DFT results

Compound & Space group & Case & Theory & Remark & Result \\
\hline
4H-carborundum & - & substitutional nitrogen on the carbon site paired with substitutional sulfur on the carbon site & HSE06 & - & binding energy (positive if they attract) (N_C(+1) + S_C(+2) → N_C–S_C(+3)) -0.90 eV; binding energy (positive if they attract) (N_C(+1) + S_C(+1) → N_C–S_C(+2)) -0.33 eV; binding energy (positive if they attract) (N_C(+1) + S_C(0) → N_C–S_C(+1)) 0.38 eV; binding energy (positive if they attract) (N_C(+1) + S_C(0) + e⁻ → N_C–S_C(0)) 0.44 eV \\
rhombohedral MgIrF$_{6}$ & R$\bar{3}$ & (0001) surface plane, a half-occupied layer of Mg termination above 3 F, from the bulk band edges & HSE06 & - & ionization potential 10.09 eV \\
rhombohedral Sr$_{3}$LaRhO$_{6}$ & R$\bar{3}$c & (01$\bar{1}$2) surface plane, a half-occupied layer of SrLa termination above O, from the bulk band edges & r²SCAN & The ionisation energy lies outside the usual range, so it may be wrong & electron affinity -0.75 eV \\
BaSm2CoO5 & Immm & (100) surface, ending in BaSm2CoO5 over BaSm2CoO5 & r²SCAN+U & - & outer atoms move out from slab middle (Sm) -0.11 Å; outer atoms move out from slab middle (Co) 0.01 Å; outer atoms move out from slab middle (Ba) -0.39 Å \\